Simulation summary

In7AsSb6 [Cm] / DFT (PBEsol) / DOS within ~0.4 eV of E_F 0.069 states/eV per atom
hexagonal hafnium diboride, substitutional Ti impurity at the Hf site, 1/8 substitution / DFT (PBEsol) / DOS within ~0.4 eV of E_F 0.110 states/eV per atom
monoclinic SrPtPd2As [C2/m, #12], substitutional Mg impurity at the Sr site, 1/6 substitution / DFT (r2SCAN) / DOS within ~0.4 eV of E_F 0.424 states/eV per atom
Ir4Al3Sn3 [P2/m] / PBEsol+SOC / DOS within ~0.4 eV of E_F 0.324 states/eV per atom